* Nb₃Te–6H-SiC(0001̄) interface: r²SCAN interface energy E_int 1.76 J/m2
* LuSi–3C-SiC(001) interface: r²SCAN interface energy E_int 2.07 J/m2
* RuGa–Ge(001) interface: r²SCAN interface energy E_int 0.79 J/m2
* TiIr–6H-SiC(0001) interface: r²SCAN interface energy E_int 1.45 J/m2
* TiS on AlN(10-10): r²SCAN interface energy E_int 2.19 J/m2
* CoSn₂–AlAs(110) interface: r²SCAN interface energy E_int 0.85 J/m2
* Re2P on β-Ga2O3(010): r²SCAN interface energy E_int 2.30 J/m2
* Ti3Rh5 on AlGaN2(000-1): r²SCAN interface energy E_int 1.54 J/m2
* TiC on InP(110): r²SCAN interface energy E_int 0.57 J/m2
* Au–CdTe(001) interface: r²SCAN interface energy E_int 0.69 J/m2
* Ta2B on InAlP2(110): r²SCAN interface energy E_int 0.82 J/m2
* Ta₂Si–O-terminated diamond(001) interface: r²SCAN interface energy E_int -2.18 J/m2
* Sc₃CoC₄–diamond(001) interface: r²SCAN interface energy E_int 3.28 J/m2
* RhSb on AlN(10-10): r²SCAN interface energy E_int 2.41 J/m2
* YNi₃–Ge(001) interface: r²SCAN interface energy E_int -0.95 J/m2
* NiP₃–InAlAs₂(001) interface: r²SCAN interface energy E_int 0.73 J/m2
* YGa₆–ZnO(0001) interface: r²SCAN interface energy E_int -0.17 J/m2
* CoGa on InGaP2(001): r²SCAN interface energy E_int 0.75 J/m2
* Lu₃Si₅–InP(110) interface: r²SCAN interface energy E_int -0.09 J/m2
* NiAs–c-BN(001) interface: r²SCAN interface energy E_int 4.47 J/m2
* CoSn₂–α-Ga₂O₃(0001) interface: r²SCAN interface energy E_int 1.12 J/m2
* ScAs–4H-SiC(0001) interface: r²SCAN interface energy E_int 2.13 J/m2
* Ir–AlN(101̄0) interface: r²SCAN interface energy E_int 3.23 J/m2
* Ti₃Sb–3C-SiC(110) interface: r²SCAN interface energy E_int 0.86 J/m2